DFT results

## LaPtNiAl (space group R3m)
DFT (r2SCAN) results
ρab (phonon-limited, 300 K): 17.52 μΩ·cm
c-axis ρe-ph at 300 K: 36.84 μΩ·cm
λe-ph: 0.484
average distance an electron travels between collisions at 300 K: 6.133 nm

## hexagonal Zn3Cu (space group P63/mmc)
DFT (r2SCAN) results
ρab (phonon-limited, 300 K): 3.949 μΩ·cm
c-axis ρe-ph at 300 K: 3.701 μΩ·cm
λe-ph: 0.286
average distance an electron travels between collisions at 300 K: 22.53 nm

## hexagonal NbNi3 (space group P63/mmc)
DFT (r2SCAN) results
ρab (phonon-limited, 300 K): 25.45 μΩ·cm
c-axis ρe-ph at 300 K: 33.57 μΩ·cm
λe-ph: 0.323
average distance an electron travels between collisions at 300 K: 7.943 nm

## tetragonal TiMg (space group P4/nmm)
DFT (PBEsol) results
ρab (phonon-limited, 300 K): 23.10 μΩ·cm
c-axis ρe-ph at 300 K: 43.13 μΩ·cm
λe-ph: 0.352
average distance an electron travels between collisions at 300 K: 9.959 nm

## Ru5Rh (space group P-62m)
DFT (PBEsol) results
ρab (phonon-limited, 300 K): 11.61 μΩ·cm
c-axis ρe-ph at 300 K: 8.366 μΩ·cm
λe-ph: 0.428
average distance an electron travels between collisions at 300 K: 7.537 nm

## tetragonal Sc3VRu4 (space group P4/mmm)
DFT (r2SCAN) results
ρab (phonon-limited, 300 K): 5.843 μΩ·cm
c-axis ρe-ph at 300 K: 11.11 μΩ·cm
λe-ph: 0.192
average distance an electron travels between collisions at 300 K: 18.69 nm

## tetragonal ordered Ti2.5Hf0.5Sb (space group P-4m2)
DFT (PBEsol) results
remark: doubtful
ρab (phonon-limited, 300 K): 131.2 μΩ·cm
c-axis ρe-ph at 300 K: 139.2 μΩ·cm
λe-ph: 1.727
average distance an electron travels between collisions at 300 K: 0.728 nm

## tetragonal LuY2Cu (space group P4/mmm), lattice fixed to that of LaY2Cu
DFT (PBEsol) results
ρab (phonon-limited, 300 K): 47.67 μΩ·cm
c-axis ρe-ph at 300 K: 140.8 μΩ·cm
λe-ph: 0.550
average distance an electron travels between collisions at 300 K: 2.465 nm

## tetragonal Pt2RhCu5 (space group I4/mmm)
DFT (r2SCAN) results
ρab (phonon-limited, 300 K): 11.72 μΩ·cm
c-axis ρe-ph at 300 K: 9.357 μΩ·cm
λe-ph: 0.280
average distance an electron travels between collisions at 300 K: 8.914 nm

## hexagonal rhodium metal (Rh) (space group P63/mmc), -1% (0001) biaxial strain
DFT (PBEsol) results
ρab (phonon-limited, 300 K): 6.848 μΩ·cm
c-axis ρe-ph at 300 K: 6.116 μΩ·cm
λe-ph: 0.390
average distance an electron travels between collisions at 300 K: 6.647 nm
experimental value: unstrained Rh (Fm-3m): resistivity = 4.7 μΩ cm (273 K, electrodeposit), resistivity = 4.33 μΩ cm (polycrystal, 273 K, wrought metal), electron–phonon coupling constant = 0.27 (empirical, from tunnelling, Tc and specific heat)

## tetragonal Y3Pd2Cu (space group P4/mmm)
DFT (r2SCAN) results
ρab (phonon-limited, 300 K): 16.54 μΩ·cm
c-axis ρe-ph at 300 K: 27.02 μΩ·cm
λe-ph: 0.399
average distance an electron travels between collisions at 300 K: 6.796 nm

## rhombohedral AgCu (space group R-3m), lattice fixed to that of PtCu
DFT (PBEsol) results
ρab (phonon-limited, 300 K): 1.897 μΩ·cm
c-axis ρe-ph at 300 K: 2.160 μΩ·cm
λe-ph: 0.144
average distance an electron travels between collisions at 300 K: 38.97 nm

## tetragonal CuNiGaAl (space group P4mm), lattice fixed to that of PdNiGaAl
DFT (PBEsol) results
ρab (phonon-limited, 300 K): 11.37 μΩ·cm
c-axis ρe-ph at 300 K: 14.17 μΩ·cm
λe-ph: 0.417
average distance an electron travels between collisions at 300 K: 9.983 nm

## tetragonal Hf2CB (space group I41/amd), lattice fixed to that of Hf2CN
DFT (PBEsol) results
ρab (phonon-limited, 300 K): 5.062 μΩ·cm
c-axis ρe-ph at 300 K: 9.388 μΩ·cm
λe-ph: 0.243
average distance an electron travels between collisions at 300 K: 18.79 nm

## La2CdCuSi2 (space group P-6m2)
DFT (PBEsol) results
remark: doubtful
ρab (phonon-limited, 300 K): 170.2 μΩ·cm
c-axis ρe-ph at 300 K: 315.8 μΩ·cm
λe-ph: 1.177
average distance an electron travels between collisions at 300 K: 1.173 nm

## tetragonal WRh (space group P4/mmm)
DFT (r2SCAN) results
ρab (phonon-limited, 300 K): 7.241 μΩ·cm
c-axis ρe-ph at 300 K: 7.207 μΩ·cm
λe-ph: 0.345
average distance an electron travels between collisions at 300 K: 12.86 nm